formula	system	method	remark	result
substrate-free ZrO2 film 5 cation layers thick, cut parallel to the (111) plane of the monoclinic P21/c crystal	2×1 cell, bare	PBEsol on r2SCAN+rVV10 geometries	not checked against measurements	surface energy per unit area (mean of both faces) 1.28 J/m²; ΔE vs. bulk monoclinic (P21/c) 395.4 meV per cation; magnitude of the vacuum-level offset between the two faces 0.00 eV
substrate-free Hf0.5Zr0.5O2 film 5 cation layers thick, cut parallel to the (111) plane of the monoclinic P21/c crystal	Hf and Zr in alternate planes, with 6 H2O taken up on each face per 49 Å² cell	PBEsol on r2SCAN+rVV10 geometries	the same calculation in r2SCAN+rVV10 missed its lab check	surface energy per unit area (mean of both faces, relative to the crystal and free H2O at 0 K) -0.74 J/m²; E_ads per H2O on the clean slab (negative if exothermic) -1.061 eV